hybrid DFT (HSE06) predicts that ordered KCaAs₀.₂₅P₀.₇₅ (Amm2) has an energy relative to the I4mm ordering of -0.045 meV/atom. hybrid DFT (HSE06) gives LaSnO2Br (Cm) (remark: doubtful: it includes the strain energy of another functional's geometry) an energy relative to the I4mm ordering of 21.97 meV/atom. hybrid DFT (HSE06) gives NbMoCo (Cm) (Cm-ordered) (remark: doubtful: it includes the strain energy of another functional's geometry) an energy relative to the I4mm ordering of 121.8 meV/atom. DFT (r2SCAN) predicts that ordered ZrSiTe₀.₅Se₀.₂₅S₀.₂₅ (Aem2) (remark: doubtful: it includes the strain energy of another functional's geometry) has an energy relative to the I4mm ordering of 6.951 meV/atom. rev-vdW-DF2 gives Li2CaAsP (Cm) (remark: doubtful: it includes the strain energy of another functional's geometry) an energy relative to the I4mm ordering of -3.399 meV/atom. SevenNet-l3i5 (machine-learned potential) gives Ti₃VMo₄Pd₄ (Amm2) an energy relative to the I4mm ordering of 1.348 meV/atom. PET-OMat-S (machine-learned potential) gives VWMoPd (P4mm) (P4mm configuration, 29% heteroatomic pairs) an energy relative to the I4mm ordering of -20.07 meV/atom. DFT (r2SCAN) gives Nb₃MoAl₄ (P-1) (remark: doubtful: it includes the strain energy of another functional's geometry) an energy relative to the I4mm ordering of 1.892 meV/atom. hybrid DFT (HSE06) gives Nb₄Ru₄CN₃ (P-1) (remark: doubtful: it includes the strain energy of another functional's geometry) an energy relative to the I4mm ordering of -7.123 meV/atom. hybrid DFT (HSE06) gives ordered Ba₀.₅Sr₀.₅Ca₂PBi (P4mm) (P4mm configuration, 0% heteroatomic pairs) an energy relative to the I4mm ordering of -2.795 meV/atom. HSEsol gives Pt₂CoPdNi₄Si₄ (Pmm2) (remark: doubtful: it includes the strain energy of another functional's geometry) an energy relative to the I4mm ordering of -11.52 meV/atom. DFT (LDA) gives MgCo₂AsP (Fmm2) (Fmm2-ordered) (remark: doubtful: it includes the strain energy of another functional's geometry) an energy relative to the I4mm ordering of 6.773 meV/atom. vdW-DF2 gives MgFePd₆ (Cmcm) (remark: doubtful: it includes the strain energy of another functional's geometry) an energy relative to the I4mm ordering of 0.830 meV/atom. SOGGA gives Hf₄Ag₃PdCu₄ (Cmmm) (remark: doubtful: it includes the strain energy of another functional's geometry) an energy relative to the I4mm ordering of -0.454 meV/atom. PET-OMAD-S (machine-learned potential) predicts that MgZr₂ScRu₂ (P4mm) has an energy relative to the I4mm ordering of -8.701 meV/atom. DFT (LDA) predicts that ordered Hf₀.₅Ti₀.₅VGe (Cmmm) (remark: doubtful: it includes the strain energy of another functional's geometry) has an energy relative to the I4mm ordering of 1.387 meV/atom.